{"compound": "Cu3Si5P8", "space_group": "C2", "method": "r²SCAN", "density [g/cm³]": 3.38, "energy above competing phases [meV/atom]": 8, "cohesive energy [eV/atom]": 4.15, "states at Fermi level [per eV per atom]": 0.29}
{"compound": "WAcN3", "space_group": "R3c", "method": "r²SCAN", "density [g/cm³]": 11.07, "cohesive energy [eV/atom]": 6.37}
{"compound": "AlZnSbSe", "space_group": "Pmm2", "method": "r2SCAN+rVV10", "density [g/cm³]": 4.72, "energy above competing phases [meV/atom]": 70, "cohesive energy [eV/atom]": 3.19}
{"compound": "CeLiPO", "space_group": "P4/nmm", "method": "r²SCAN", "density [g/cm³]": 4.99, "energy above competing phases [meV/atom]": 38, "cohesive energy [eV/atom]": 5.08}
{"compound": "CaMgGe2N4", "space_group": "I-4", "method": "r²SCAN", "density [g/cm³]": 4.43, "energy above competing phases [meV/atom]": 66, "cohesive energy [eV/atom]": 4.54}
{"compound": "AlGa2Rh", "space_group": "P4_2/mnm", "method": "r²SCAN", "density [g/cm³]": 6.54, "energy above competing phases [meV/atom]": 121, "cohesive energy [eV/atom]": 4.14, "states at Fermi level [per eV per atom]": 0.14}
{"compound": "SnIrTh", "space_group": "P-62m", "method": "r²SCAN", "density [g/cm³]": 13.24, "energy above competing phases [meV/atom]": -132, "cohesive energy [eV/atom]": 6.41, "states at Fermi level [per eV per atom]": 0.22}
{"compound": "ZrRb2As2", "space_group": "P-3m1", "method": "r2SCAN+rVV10", "density [g/cm³]": 3.82, "energy above competing phases [meV/atom]": 165, "cohesive energy [eV/atom]": 3.45, "states at Fermi level [per eV per atom]": 0.40}
{"compound": "Sc3Dy2S6", "space_group": "C2/c", "method": "r²SCAN", "density [g/cm³]": 4.79, "energy above competing phases [meV/atom]": 2, "states at Fermi level [per eV per atom]": 0.42}
{"compound": "ZnCuGeSi2As5", "space_group": "Cm", "method": "HSE06", "density [g/cm³]": 4.88, "energy above competing phases [meV/atom]": 44}
{"compound": "phospham", "space_group": "P2_12_12_1", "method": "r2SCAN+rVV10", "density [g/cm³]": 2.63, "cohesive energy [eV/atom]": 4.39}
{"compound": "InTeI", "space_group": "Cmc2_1", "method": "rev-vdW-DF2", "density [g/cm³]": 5.35, "measured": "InTeI (monoclinic, P21/c): density = 5.07 g/cm³ (experimental density, not X-ray)"}
{"compound": "CoMoP2", "space_group": "P6_3/mmc", "method": "PBEsol", "density [g/cm³]": 7.03, "states at Fermi level [per eV per atom]": 0.46}
{"compound": "Hg2SnF4", "space_group": "I4/mmm", "method": "r²SCAN", "density [g/cm³]": 6.06, "energy above competing phases [meV/atom]": 73, "cohesive energy [eV/atom]": 2.93, "states at Fermi level [per eV per atom]": 0.09}
{"compound": "Hf2BCl2", "space_group": "R-3m", "method": "r2SCAN+rVV10", "density [g/cm³]": 7.86, "energy above competing phases [meV/atom]": 134, "cohesive energy [eV/atom]": 5.94, "states at Fermi level [per eV per atom]": 0.36}
{"compound": "CsCl-type thallium(I) chloride", "method": "r2SCAN+rVV10", "density [g/cm³]": 7.29, "energy above competing phases [meV/atom]": -215, "cohesive energy [eV/atom]": 3.05, "measured": "density = 7 g/cm³ (cubic, 293 K), cohesive energy = 508 kJ/mol (heats of formation)"}
{"compound": "AuBa2Li7", "space_group": "R3m", "method": "r2SCAN+rVV10", "density [g/cm³]": 3.03, "cohesive energy [eV/atom]": 2.08}
{"compound": "Au2PtNiBa4", "space_group": "Pmm2", "method": "r²SCAN", "density [g/cm³]": 7.84, "energy above competing phases [meV/atom]": 99, "cohesive energy [eV/atom]": 3.73, "states at Fermi level [per eV per atom]": 0.63}
{"compound": "ZnCu2Ni", "space_group": "P4/mmm", "method": "r²SCAN", "density [g/cm³]": 9.06, "energy above competing phases [meV/atom]": 6, "cohesive energy [eV/atom]": 3.60, "states at Fermi level [per eV per atom]": 0.25}
{"compound": "rock-salt LaO", "space_group": "Fm-3m", "method": "r²SCAN", "density [g/cm³]": 7.54, "energy above competing phases [meV/atom]": 13, "cohesive energy [eV/atom]": 6.44, "states at Fermi level [per eV per atom]": 0.52}
{"compound": "Al2Be3Na2F14", "space_group": "P2_1/m", "method": "r2SCAN+rVV10", "density [g/cm³]": 2.32, "energy above competing phases [meV/atom]": 23, "cohesive energy [eV/atom]": 5.18}
{"compound": "cubic sodium magnesium fluoride", "method": "r²SCAN", "density [g/cm³]": 2.95, "energy above competing phases [meV/atom]": 50, "cohesive energy [eV/atom]": 4.55, "measured": "NaMgF3 (neighborite, Pnma): density = 3.03 g/cm³"}
{"compound": "β-selenium(IV) oxide", "method": "r2SCAN+rVV10", "density [g/cm³]": 4.41, "energy above competing phases [meV/atom]": -194, "cohesive energy [eV/atom]": 3.55, "measured": "SeO2 (downeyite, P42/mbc): density = 4.161 g/cm³ (X-ray)"}
{"compound": "PbTiO3", "space_group": "Amm2", "method": "r²SCAN", "density [g/cm³]": 7.99, "energy above competing phases [meV/atom]": 10, "cohesive energy [eV/atom]": 5.74, "measured": "PbTiO3 (P4mm): density = 7.9 g/cm³ (single crystal)"}
{"compound": "BiLi3Se2Br2", "space_group": "P3m1", "method": "r2SCAN+D4", "density [g/cm³]": 4.46, "energy above competing phases [meV/atom]": 11}
{"compound": "TaO2I", "space_group": "Cmcm", "method": "r2SCAN+rVV10", "density [g/cm³]": 6.79, "energy above competing phases [meV/atom]": 56, "cohesive energy [eV/atom]": 6.19}
{"compound": "CsTl7Te4O12", "space_group": "Pc", "method": "r2SCAN+rVV10", "density [g/cm³]": 7.71, "energy above competing phases [meV/atom]": 3, "cohesive energy [eV/atom]": 3.66}
{"compound": "AgCsBr2", "space_group": "Cmcm", "method": "r2SCAN+rVV10", "density [g/cm³]": 5.03, "energy above competing phases [meV/atom]": -6, "cohesive energy [eV/atom]": 2.98}
{"compound": "Ir6RhNi", "space_group": "Fm-3m", "method": "r²SCAN", "density [g/cm³]": 19.72, "energy above competing phases [meV/atom]": 39, "cohesive energy [eV/atom]": 6.58, "states at Fermi level [per eV per atom]": 0.79}
{"compound": "RhLiCs2Cl6", "space_group": "Fm-3m", "method": "r2SCAN+rVV10", "density [g/cm³]": 3.91, "energy above competing phases [meV/atom]": 50, "cohesive energy [eV/atom]": 3.46}
{"compound": "AlCu2Ba", "space_group": "R-3m", "method": "r²SCAN", "density [g/cm³]": 5.27, "energy above competing phases [meV/atom]": -19, "cohesive energy [eV/atom]": 3.58, "states at Fermi level [per eV per atom]": 0.47}
{"compound": "Bi2Li4KI", "space_group": "P4/mmm", "method": "r2SCAN+rVV10", "density [g/cm³]": 4.47, "energy above competing phases [meV/atom]": 169, "cohesive energy [eV/atom]": 2.42}